Calculated properties

rhodium thermal ALD on Rh(111), metal precursor [RhCl(PF3)2]2, co-reactant HCOOH, doses: 10 Pa for 2 s then 100 Pa for 10 s, with 5 s purges by a mean-field microkinetic model on r2SCAN+rVV10//rev-vdW-DF2 (worse than guessing on published processes) (remark: this model missed its lab check; the slab's lower magnetic state isn't used; self-limited growth, with solid Rh2P favoured; not yet steady) -> net number of Rh atoms deposited per unit area per cycle at 400 °C 1.7 atoms/nm²